Simulation summary

Within r2SCAN+D3(BJ), YAlCl6 [C2] (remark: without LO-TO splitting) is found to have a highest optical phonon frequency at Γ of 366 cm⁻¹. Be2Cd3Se5 (beryllium cadmium selenide) [R3m] was studied in r2SCAN meta-GGA (remark: without LO-TO splitting), where its highest optical phonon frequency at Γ equals 550 cm⁻¹. InGa4P4Sb [R3m] (+4.5% shear strain between [11-20] and [1-100]) was studied in r2SCAN meta-GGA (remark: without LO-TO splitting), where its highest optical phonon frequency at Γ equals 374 cm⁻¹. ordered Cs0.2K0.8Cl [Immm] (lattice parameters set to CsRb4Cl5 values) was studied in r2SCAN meta-GGA (remark: without LO-TO splitting), where its highest optical phonon frequency at Γ equals 158 cm⁻¹. CdHg2MgTe4 (cadmium mercury magnesium telluride) [I-4] was studied in DFT (PBEsol) (remark: without LO-TO splitting), where its highest optical phonon frequency at Γ equals 245 cm⁻¹. Hf2InB2 [Cmmm] was studied in DFT (PBEsol) (remark: without LO-TO splitting), where its highest optical phonon frequency at Γ equals 948 cm⁻¹. Within DFT (PBEsol), VPtGe [P21/m] (+4.5% biaxial strain in the (100) plane, other dimensions held) (remark: without LO-TO splitting) is found to have a highest optical phonon frequency at Γ of 263 cm⁻¹. MgCu2SiSeTe3 [Cm] (biaxial ε∥ = +0.75%, (001) plane) was studied in HSE06 hybrid DFT (remark: without LO-TO splitting), where its highest optical phonon frequency at Γ equals 383 cm⁻¹. BaZrF6 (barium hexafluorozirconate) [Cmme] was studied in DFT (PBEsol) (remark: without LO-TO splitting), where its highest optical phonon frequency at Γ equals 549 cm⁻¹. SrAu4Ag [F-43m] was studied in DFT (PBEsol) (remark: without LO-TO splitting), where its highest optical phonon frequency at Γ equals 208 cm⁻¹. Within HSE06 hybrid DFT, intermetallic Mg2NiCu3 [R-3m] (remark: without LO-TO splitting) is found to have a highest optical phonon frequency at Γ of 305 cm⁻¹. AcAg2BS4 [I222] was studied in HSE06 hybrid DFT (remark: doubtful; without LO-TO splitting), where its highest optical phonon frequency at Γ equals 648 cm⁻¹. Within MACE-MPA-0 (machine-learned potential), intermetallic V2Ru [P-3m1] (remark: without LO-TO splitting) is found to have a highest optical phonon frequency at Γ of 260 cm⁻¹. Within HSE06 hybrid DFT, NaLi2F3 (sodium lithium fluoride) [I4/mmm] (remark: without LO-TO splitting) is found to have a highest optical phonon frequency at Γ of 513 cm⁻¹. Within DFT (PBEsol), inverse Heusler Fe2CoSi [F-43m] (+1.5% biaxial strain parallel to (001), zero out-of-plane strain) (remark: without LO-TO splitting) is found to have a highest optical phonon frequency at Γ of 322 cm⁻¹. intermetallic RhNiAg4 [Pmmm] (lattice parameters set to RhPdAg4 values) was studied in HSE06 hybrid DFT (remark: doubtful; without LO-TO splitting), where its highest optical phonon frequency at Γ equals 175 cm⁻¹. SrAgSi3 (strontium silver silicide) [I4mm] (biaxial ε∥ = -1.2%, (110) plane) was studied in DFT (PBEsol) (remark: without LO-TO splitting), where its highest optical phonon frequency at Γ equals 363 cm⁻¹. IrPt2 [P-3m1] was studied in DFT (PBEsol) (remark: without LO-TO splitting), where its highest optical phonon frequency at Γ equals 176 cm⁻¹. Within EAM (force field), intermetallic Ti4CuAgAl6 [C2/m] (remark: doubtful: it relaxed to a cell whose proportions differ from the given one's by over 8%; without LO-TO splitting) is found to have a highest optical phonon frequency at Γ of 305 cm⁻¹. Bi2N (bismuth nitride) [R-3m] was studied in rVV10 (remark: without LO-TO splitting), where its highest optical phonon frequency at Γ equals 117 cm⁻¹. Within rVV10, TaWSe3Te [P3m1] (+3% shear, axes [0001] and [1-100]) (remark: without LO-TO splitting) is found to have a highest optical phonon frequency at Γ of 273 cm⁻¹. NaCl-type magnesium selenide (-4.5% uniaxial deformation along [111]) was studied in DFT-LDA (remark: without LO-TO splitting), where its highest optical phonon frequency at Γ equals 210 cm⁻¹. Within DFT (PBEsol), TiTaCuC [R3m] (remark: without LO-TO splitting) is found to have a highest optical phonon frequency at Γ of 685 cm⁻¹. Within PET-OMAD-S (machine-learned potential), Rb2MgSiS4 [I-42m] (remark: without LO-TO splitting) is found to have a highest optical phonon frequency at Γ of 499 cm⁻¹.